Crystal & Space group & Case & Theory & Remark & Result \\
\hline
Cl⁺ fragment ion production via e⁻ + CF$_{2}$Cl$_{2}$ → CF$_{2}$Cl + Cl⁺ + 2e⁻ in the gas phase & - & - & PBE0-D3(BJ)//ωB97X-D3(BJ) & - & thermodynamic energy threshold E$_{thr}$ at 0 K 16.34 eV \\
gaseous tetrakis(tert-butoxo)hafnium (Hf(OtBu)4) & - & Hf atom (bonded to 4 O), molecule in isolation & PBEsol ΔSCF on r2SCAN+rVV10 geometries & its lab check passed, but lacked some of these elements; less sure for a transition metal in a compound & E$_{B}$(Hf 4f7/2) − E$_{B}$(Hf 4f7/2 of Hf bonded to 4 Cl in gas-phase HfCl$_{4}$) -3.12 eV \\
zinc blende Al0.67Sc0.33N with Zn on 12.5% of the cation sites and compensating vacancies on 4.17% of the N sites & - & stress-free, one quasi-random Al26Sc16Zn6N46 cell & LDA & not checked against measurements & a-axis length 4.521 Å \\
niobium & Im$\bar{3}$m & freestanding (111) thin film (t = 0.48 nm), 5 monolayers & PBEsol on rescaled r2SCAN geometries & not checked against measurements & E − E$_{bulk}$ per atom at 0 K 1.229 eV/atom; excess energy normalized by the nominal surface area at 0 K 2.63 J/m² \\
non-crystalline InGaZnO$_{4}$ & - & Zn atom (neighbours O at 2.02, 2.04, 2.06, 2.18 and 2.19 Å; nearest metal In at 3.01 Å; 2.25 Å from the defect) at interstitial H (charge +1; as a hydroxyl; nearest metals Zn at 2.2 Å, In at 2.6 Å, Ga at 2.7 Å, In at 2.8 Å and Ga at 2.9 Å) & r²SCAN & such values missed their lab check; a learned potential made the glass & ⁶⁷Zn quadrupolar coupling constant C_Q -14.7 MHz; EFG tensor asymmetry 0.67 \\
In-Ga-Zn oxide (amorphous, 1:3:6 metal atomic ratio) & - & Zn atom (bonded to 4 O; 3.43 Å from the defect) at an O vacancy holding two H (charge +2; as one H on metal and a hydroxyl; the missing O was bonded to 1 Ga and 3 Zn; nearest metals Ga at 1.7 Å, Zn at 2.0 Å, Zn at 2.1 Å, Zn at 2.4 Å and Ga at 3.3 Å) & r²SCAN & such values missed their lab check; a learned potential made the glass; includes a lasting rearrangement of the glass & ⁶⁷Zn quadrupolar coupling constant C_Q 18.4 MHz; EFG tensor asymmetry 0.45 \\
aqueous [PtCl5(OH)]²⁻ & - & octahedral, singlet & B3LYP-D4/C-PCM with no outer waters & - & bond distance d(O–H) for the H with the most positive atomic charge 0.971 Å; zero-point energy correction 50.1 kJ/mol; ligancy of Pt 6 \\
SiI$_{3}$/TaSi$_{2}$(10$\bar{1}$2) (Si-terminated) & - & - & rev-vdW-DF2 & some starts fell apart, so it may be short-lived & smallest bond length between Si of the adsorbate and Ta of the surface 2.57 Å; smallest bond length between I of the adsorbate and Si of the surface 3.08 Å; smallest bond length between I of the adsorbate and Ta of the surface 3.10 Å; length of the longest I-Si bond within the adsorbed species 2.72 Å \\
a-InZnO (In:Zn = 1:3) & - & Zn atom (neighbours O at 1.94, 1.97, 1.98 and 2.11 Å; nearest metal Zn at 2.80 Å; 2.64 Å from the defect) at an O vacancy (charge +2; the missing O was bonded to 2 In and 2 Zn; nearest metals In at 2.1 Å, Zn at 2.6 Å, Zn at 2.6 Å, In at 2.7 Å and Zn at 3.2 Å) & r²SCAN & such values missed their lab check; a learned potential made the glass; includes a lasting rearrangement of the glass; the sign means little, as η is near 1 & ⁶⁷Zn quadrupolar coupling constant C_Q -14.5 MHz; EFG tensor asymmetry 0.99 \\
amorphous HfO2 on monolayer MoS2 & - & O atom (bonded to 3 Hf at 1.96 to 2.19 Å; 2.3 Å from the defect's centre; 1.7 Å into the amorphous HfO2 from the interface) at an O vacancy (charge +2; 2.1 Å into the amorphous HfO2 from the interface) in a stack & PBEsol ΔSCF on HSE06+D3(BJ) geometries & atoms' shifts narrowly missed their lab check; one small model of the interface & change in the same atom's O 1s binding energy on introducing the defect 0.99 eV; initial-state contribution to the O 1s core-level shift relative to the same atom without the defect 0.99 eV; final-state component of the O 1s CLS vs. the same atom in the defect-free cell 0.00 eV \\
H-terminated Si(111) (one H per surface Si atom) & - & etch step (*Si)Si(OH)3 + H2O(g) + NH3(g) → *SiH + NH3(g) + Si(OH)4(g) (H2O breaking the last Si-Si back bond, with NH3 as the proton's relay; once the site has reacted with 2 H2O), periodic slab with a lateral area of 1.15 nm² & rev-vdW-DF2//r2SCAN+rVV10 & r2SCAN+rVV10 missed its lab check on barriers; a higher saddle may lie on the way & activation barrier relative to the adsorbed reactants 0.87 eV; transition-state energy minus the sum of the isolated reactant energies -0.18 eV \\
heavily nitrogen-doped SiGe (F-43m, 1.5×10²¹ dopant atoms/cm³ on 6.25% of the germanium sites) & - & non-SOC calculation, atomically ordered alloy, regular array of charge-neutral dopants, local symmetry 3m, undoped lattice constants from r2SCAN & r²SCAN & not checked against measurements; another form is close in energy, and other methods may prefer it & energy shift on doping of the lowest component of the split valence band maximum in the minority-spin channel -0.153 eV; spectral weight of the lowest sublevel of the split VB edge for minority spin 54 %; dopant-induced shift ΔE of the second-lowest sublevel of the minority-spin valence-band edge -0.071 eV; minority-spin spectral weight of the second-lowest level of the split valence band edge 22 % \\
In-Ga-Zn oxide (amorphous, 1:2:1 metal atomic ratio) & - & O atom (bonded to 3 Ga; 3.45 Å from the defect) at an O vacancy (charge +2; the missing O was bonded to 2 Ga and 1 Zn; nearest metals Zn at 2.1 Å, Ga at 2.7 Å, Ga at 2.9 Å, Ga at 3.3 Å and Ga at 3.3 Å) & r²SCAN & such values missed their lab check; a learned potential made the glass; includes a lasting rearrangement of the glass & C_Q (e²qQ/h) of ¹⁷O 5.60 MHz; EFG tensor asymmetry 0.57 \\
diffusion of the Al self-interstitial along the coincidence interface of Al3Sc(111) with Ti-terminated TiN(111) & - & 1:4 lattice match, 0° rotation, strains of -3.4% and -3.4% in TiN & RPBE & the same calculation in r2SCAN missed its lab check; an idealized interface & energy barrier to migration along [10$\bar{1}$] 0.08 eV; energy barrier to migration along [$\bar{1}$2$\bar{1}$] 0.08 eV; minimum migration barrier over directions, relative to the bulk value 0.03 eV; migration barrier in the easiest direction minus the bulk's, plus the segregation energy -0.55 eV \\
bimolecular gas-phase abstraction step CH$_{3}$ + SiH$_{3}$N(CH$_{3}$)$_{2}$ → CH$_{4}$ + SiH$_{3}$N(CH$_{2}$)(CH$_{3}$) & - & - & CCSD(T)//ωB97X-D3(BJ) & the same calculation in ωB97M-V missed its lab check on activation energies & activation enthalpy ΔH‡ at 298 K for the doublet pathway from isolated reactants 40.1 kJ/mol \\
gas-phase reaction Si(OMe)3(Me-amd) → Si(OMe)2(Me-amd) + OMe & - & Me-amd: N,N'-dimethylacetamidinato & a collision-limit estimate on CCSD(T)//PBE0-D3(BJ) & not checked against measurements & maximum possible log10 k∞ at 200 °C, k∞ in s⁻¹ -32.0; maximum possible log10 k∞ at 300 °C, k∞ in s⁻¹ -23.0; maximum possible log10 k∞ at 400 °C, k∞ in s⁻¹ -16.7 \\
gas-phase dissociative ionization e⁻ + MeNO2 → NO2 + CH3⁺ + 2 e⁻ & - & parent molecule: nitromethane & CCSD(T)//ωB97X-D3(BJ) & - & thermodynamic energy threshold E$_{thr}$ at 0 K 12.35 eV \\
the aqueous cleavage of the Sn-O bond of Sn(OH)3-OZn(OH)(H2O)2 (a cluster model of an oxide of In, Ga, Zn or Sn, such as IGZO or ITO) by H3PO4 & - & 3 further explicit waters, etchant at 1 mol/L, a path on which the metal first binds the new group & ωB97M-V/SMD//B3LYP-D4 & this method missed its lab check; no saddle was found, so a constrained structure stands in for it; includes the metal's uptake of water; the metal may hold too few waters; forms with a further bridge, which can be much lower, were left out & ΔG of TS1 for Sn-O bond formation at 25 °C with respect to the separate reactants -91.0 kJ/mol \\
amorphous HfO2 with 6.7 OH per nm² & - & reaction O-H* + HfCp2Me2 → O-Hf(C5H5)Me2* + CpH (HfCp2Me2 = bis(cyclopentadienyl)dimethylhafnium), 1.19 nm² cell & HSE06-D3(BJ)//r2SCAN+rVV10 & r2SCAN+rVV10 missed its lab check on barriers; one patch of a glass that a learned potential made & activation energy from the adsorbed state 1.37 eV; transition-state level, with the zero of energy at the separated reactants -0.14 eV \\
B-doped wurtzite GaN with B on 16.7% of cation sites & - & (0001)-oriented film at +1% biaxial strain, single Ga$_{40}$B$_{8}$N$_{48}$ special quasirandom structure, monodomain & PBEsol & not checked against measurements; linear only in small strains & stiffness tensor element c$_{11}$ 363 GPa; stiffness tensor element c$_{12}$ 121 GPa; stiffness tensor element c$_{13}$ 104 GPa; stiffness tensor element c$_{33}$ 371 GPa; stiffness tensor element c$_{44}$ 106 GPa \\
free-standing (110) film of 5 cation layers cut from zinc blende (F-43m) ZnO & - & Miller indices referred to a 4.5 × 4.5 × 4.5 Å cell, clean surface & PBEsol on r2SCAN+rVV10 geometries & not checked against measurements & surface energy (mean of both faces) 1.04 J/m²; total energy with respect to the bulk wurtzite structure (space group P63mc) 393.9 meV per cation; energy of the crystal that it was cut from relative to the bulk wurtzite (P63mc) phase 13.9 meV per cation; absolute vacuum-level difference between the two surfaces 0.00 eV \\
densified form of amorphous SiO$_{2}$ & - & one CO molecule, at the critical doorway of a single cell, a ring made of 7 Si and 7 O, centred 1.92 Å from the nearest atom in the unperturbed glass structure, O–O closest approach of 2.35 Å & r2SCAN+rVV10 & not checked against measurements; the glass is a bond-switching model & gas permeation barrier, taken as the maximum insertion energy along the easiest path through the glass with respect to the free gas 2.32 eV; overall diffusion barrier along the optimal minimum-energy path (MEP) through the glass, referenced to the lowest-energy site 2.10 eV; ZPE correction to the permeation barrier 0.07 eV \\
α-germanium telluride & R3m & point defect Cr$_{\mathrm{Ge}}$ & r2SCAN+rVV10 & - & chromium Bader net charge at a total defect charge of +1 1.02 e; chromium Bader net charge at a total defect charge of 0 0.93 e; chromium Bader net charge at a total defect charge of -1 0.80 e \\
BPSG (Si$_{28}$B$_{6}$P$_{4}$O$_{75}$ model, Si:B:P = 14:3:2) & - & reaction B-O + H2O → B-OH + H-O of one molecule with one B-O bond, attack at B 3-fold coordinated by O, leaving O linked to 1 B and 1 Si with a 149° bond angle, one 1.36 Å bond chosen for low product energy & PBE0-D3(BJ) on r2SCAN+rVV10 geometries & barely checked against measurements; the glass is a bond-switching model; probably about 0.2 eV too low, to judge by coupled cluster on molecules & reaction barrier measured from the free molecule and the empty glass 0.77 eV; activation energy relative to the molecule's lowest-energy state next to the bond 1.26 eV \\